We ran GAM on Hf2CuAgGe4 (P-4m2, no. 115) and found that its DOS within ~0.4 eV of EF is 0.349 states/eV per atom.
When Hf2AlN (R-3m, no. 166) is calculated with r2SCAN+SOC, the DOS within ~0.4 eV of EF is 0.332 states/eV per atom.
When the point defect Na_Rh in Ti2Rh (I4/mmm, no. 139) (1 in 9) is calculated with PBEsol, the DOS within ~0.4 eV of EF is 0.685 states/eV per atom.
When the point defect Ru_Fe in La2FeIr3P4 (P-4m2, no. 115) (1 in 4) is calculated with r2SCAN, the DOS within ~0.4 eV of EF is 0.431 states/eV per atom.